Calculated properties

compound  case  method  remark  result
SiCl4* → SiCl3* + Cl* on Si-precovered Co/Si-terminated CoSi(100) (13.7 Si/nm²)  slab cell with a surface area of 1.17 nm²  optB88-vdW//rev-vdW-DF2  the same calculation in rev-vdW-DF2 missed its lab check on clean surfaces' barriers; the saddle is mainly another motion than the bond's breaking; it binds differently on the clean surface  ETS(covered) − ETS(clean), both relative to the gas phase 0.17 eV
HCl-induced Sn–N bond rupture in the oxidized tin nitride surface model Sn(OH)3-NHSn(OH)3 under aqueous conditions  explicit solvation by 3 extra waters, 1 molar etchant in preassociated form, bond from metal to entering group formed first  ωB97M-V/SMD//B3LYP-D4  this method missed its lab check; the change with temperature is unreliable; the metal has fewer neighbors than in many solids, so may react far more easily than its film; the metal may hold too few waters; ωB97M-V's barriers on metals are below measured ones; forms with a further bridge, which can be much lower, were left out  overall free-energy barrier ΔG‡ (80 °C, largest climb from the reactants or any earlier minimum) 72.4 kJ/mol; log10 of the reaction rate per bond in 1/s from the Eyring equation at 80 °C with the preassociated etchant complex at 1 M 2.2